DFT results

OH-terminated α-cristobalite SiO2(101) bearing 4.9 single Si–OH groups per square nanometer, O atom (in C4H10AlO4; bonded to O and Al) of the adsorbed product of the step O-AlMe(OiPr)* + O3 → O-Al(OiPr)(OOOMe)* (earlier: AlMe2(OiPr) monomer binds at O-H and loses Me as CH4), adsorption density 0.61 nm⁻²
functional: r2SCAN on r2SCAN+rVV10 geometries
remark: the product may have lower forms
Bader charge of O (ground state): -0.71 e